Calculated properties

Calculations on a GaP(110)/YFeO₃(100) stack with r²SCAN+rVV10 with HSE06 band edges yield a VBO (GaP relative to YFeO₃) of 2.46 eV and a CBO (GaP relative to YFeO₃) of 1.05 eV.